Computed values

When a top Ti atom (originally bonded to 5 O) carrying 1 OCH3 (the surface has 1 H on its O atoms) on clean TiO2(110) (rutile) (surface unit cell of 1.15 nm²) is calculated with r2SCAN+rVV10 (remark: sensitive to the slab's thickness), the Bader net atomic charge (NAC) of Ti is 2.35 e, the Q_Bader(ligands, total) is -0.46 e, the outward shift of the Ti atom is 0.44 Å, the d_min(Ti–surface) is 1.96 Å and the CN of Ti to the surface (remaining bonds, excluding ligands) is 5.